| Crystal | Symmetry | Case | Theory | Remark | Result |
|---|---|---|---|---|---|
| TiTaN2 | I41/amd | interstitial O, most stable site, O next to 2 Ti and 2 Ta and 4 N, O taken from O2 gas | RPBE on rescaled r2SCAN geometries | not checked against measurements; the real crystal is probably full of vacancies, unlike this ideal one | dissolution energy neglecting zero-point vibrations 1.41 eV; energy of dissolution (r2SCAN ZPVE included) 1.48 eV |
| Ge(100)-2×1 saturated with one SH and one H per dimer (SH groups aligned on one side of the row) | - | band of the S-H stretch of weakly hydrogen-bonded SH bonded to Ge (3 modes per cell), 1.3 nm² cell | r2SCAN+rVV10 | - | harmonic freq. (intensity-weighted avg.) 2584 cm^-1; harmonic freq. (deuterated, H → D) 1856 cm^-1 |
| hydroxylated α-cristobalite SiO2(101) (4.9 OH/nm², single silanols) | - | etch step (*O)SnF3 + H2O(g) → *OH + SnF3(OH)(g) (H2O breaking the last Sn-O back bond; once the site has reacted with 2 HF; Sn in place of the reacting Si atom; the site also has a dative bond to *OH), 1.63 nm² cell | r2SCAN+rVV10 | other bonds change too | O–H distance of the newly created bond at the product geometry 0.97 Å |
| the aqueous cleavage of the Ge-Si bond of Ge(SiH3)2(OH)-SiH3 (a cluster model of SiGe) by OH⁻ with N(CH3)4⁺ | - | 3 further explicit waters, etchant at 1 mol/L, its parts already together, associative path | PBE0-D3(BJ)/SMD//B3LYP-D4 | this method missed its lab check; the change with temperature is unreliable; ωB97M-V's barriers for Ge and SiGe are far above those from measured etch rates | common logarithm of the transition-state theory (TST) rate per bond per second with 1 molar pre-associated etchant at 80 °C -1.3 |
| the reaction TaF5* → TaF4* + F* on Si-terminated TaSi2(10-12) precovered with 7.9 Cl per nm² | - | 1.53 nm² cell | harmonic transition-state theory on RPBE//rev-vdW-DF2 | the surface itself rearranges; the layer rearranges into a lower form than its reference; counts from the reactant's rearranged layer; the top may be too high, as its layer is in a higher form than the reactant's; may include a further rebuilding of the surface; may be too fast, as any rise to the separated fragments isn't counted; the reactant is unbound in this method, so this means little | log10 of the rate constant of the forward reaction in s⁻¹ at 200 °C -16.0; log10 of the rate constant of the forward reaction in s⁻¹ at 300 °C -11.2; log10 of the rate constant of the forward reaction in s⁻¹ at 400 °C -7.8 |
| amorphous GaZnO_x (Ga/Zn = 5/1) | - | O atom (neighbours Ga at 1.84 Å (which has 4 O), Ga at 1.85 Å (4 O), Ga at 1.92 Å (5 O); 2.44 Å from the defect) at interstitial H (charge 0; as unbonded H; nearest metals Zn at 2.4 Å, Ga at 2.6 Å, Ga at 2.7 Å, Ga at 2.7 Å and Ga at 2.8 Å) | HSE06 on r2SCAN geometries | a learned potential made the glass; this form is never the stable one in HSE06 | isotropic hyperfine interaction constant of the ¹⁷O nucleus -27.8 MHz; principal value of A(¹⁷O) with the smallest magnitude -22.1 MHz; principal ¹⁷O HFCC (middle in magnitude) -22.2 MHz; principal ¹⁷O HFCC (largest in magnitude) -39.2 MHz |
| (001)-oriented polar orthorhombic HfO2 (space group Pca2_1) between short-circuited titanium-terminated TiN(111) electrodes | - | 8 cation planes thick, rock-salt TiN strained to fit the film, abrupt single-domain model, polarization counted from cubic fluorite, with 1/2 O added for each outermost cation at its top interface, polarized toward the top interface, planes counted from the interface that the polarization points away from | r2SCAN+rVV10 | not checked against measurements | mean net Bader charge on the cations of cation layer 7 2.58 e; mean net Bader charge on the cations of cation layer 8 2.11 e |
| an O vacancy with added 2 F near the interface of HfO2 on Ge(001) | - | 0.4 Å into the amorphous HfO2 from interface 1, the upper (001) face of Ge against HfO2 | HSE06 | one site in one model; includes a wider rearrangement of the stack; not checked against measurements | binding energy (positive if bound) relative to 2 separate atoms of interstitial F 3.4 Å into the amorphous HfO2 (Fermi level at the VBM of Ge) 4.94 eV; binding energy (positive if bound) relative to 2 separate atoms of interstitial F 3.4 Å into the amorphous HfO2 (Fermi level at mid-gap of Ge) 4.28 eV; binding energy (positive if bound) relative to 2 separate atoms of interstitial F 3.4 Å into the amorphous HfO2 (Fermi level at the CBM of Ge) 3.61 eV |
| trigonal V2N | P-31m | Si diffusing interstitially | HSE06 on r2SCAN geometries | not checked against measurements; a hybrid on so coarse a k-mesh is unreliable in a metal | E_m in the (001) plane 2.44 eV |
| rock-salt MgO | - | Tc at the Mg position, net spin 2 μB at charge +3 and 3 μB at charge +2 | HISS | this method missed its lab check | ε(3+/2+) − E_v 0.40 eV; E_c − ε(3+/2+) 7.42 eV |
| bare Cu2O(111) | - | surface Cu atom (bonded to O, and to O of the adsorbate; 0.6 Å below the adsorbate-free surface's top heavy atom) beside intact adsorbed acetylacetone (enol), coverage 0.81 per nm² | r2SCAN+rVV10 | another termination may be more stable; the surface is metastable, as it has a lower form; includes a rearrangement of the slab | r(Cu-O) 1.84 Å; bond length between surface Cu and adsorbate O 1.85 Å |
| theta-Al2O3 | - | Hf at the Al position neighboring Si at the Al position, charge +1, spin 1/2, on the Al site with 4 O at a mean 1.77 Å and the Al site with 6 O at a mean 1.93 Å, about Cs symmetry, nucleus: Al with 4 O at 1.76 to 1.79 Å, 2.99 Å from the atom with the most spin, mean of 2 alike | r2SCAN on HSE06 geometries | this charge is never the stable one; the isotropic part lacks core polarization | ²⁷Al Fermi contact coupling A_iso 14.5 MHz; axial part b of the aluminum-27 hyperfine interaction (A∥ = A_iso + 2b) 5.56 MHz |